DFT results

A hafnium-for-titanium substitution (next to 7 Al and 7 Ti) in Ti₃Al₂ (R-3m) (substituted fraction x = 1/21) was studied in DFT (PBEsol), where its density of states within about 0.4 eV of the Fermi energy equals 0.945 states/eV per atom, its spin polarization near EF equals -0.65 %, its total spin magnetic moment of the cell equals 4.907 μ_B and its max. atomic spin moment ms equals 0.393 μ_B.
AsTe₂ (P2₁) was studied in rVV10, where its density of states within about 0.4 eV of the Fermi energy equals 0.377 states/eV per atom.
Within r2SCAN+rVV10, a neutral hafnium monovacancy in ScHf₂Co₄Si₄ (C2/m) (periodic cell with 33 atoms) is found to have a density of states within about 0.4 eV of the Fermi energy of 0.652 states/eV per atom.
An antimony-for-germanium substitution (site 1 of 2) in CuInGe₂O₆ (R3) (substituted fraction x = 1/8) was studied in SOGGA, where its density of states within about 0.4 eV of the Fermi energy equals 0.283 states/eV per atom.
Within SOGGA11, neutral carbon in an interstitial position in TiCu₆Al₆ (C2/m) (periodic cell with 26 atoms) is found to have a density of states within about 0.4 eV of the Fermi energy of 0.318 states/eV per atom.
ordered W₁.₅Mo₀.₅CuAl₅ (P4/mmm) was studied in hybrid DFT (HSE06), where its density of states within about 0.4 eV of the Fermi energy equals 0.078 states/eV per atom.
Within DFT (PBEsol), a germanium-for-tin substitution (site 2 of 2) in NbPd₁₂Sn₃ (P4/mmm) (substituted fraction x = 1/6) is found to have a density of states within about 0.4 eV of the Fermi energy of 0.365 states/eV per atom.
Within hybrid DFT (HSE06), MnBiO4 (Cmmm) is found to have a density of states within about 0.4 eV of the Fermi energy of 0.125 states/eV per atom, a spin polarization near EF of 20.95 % and a max. atomic spin moment ms of 3.303 μ_B.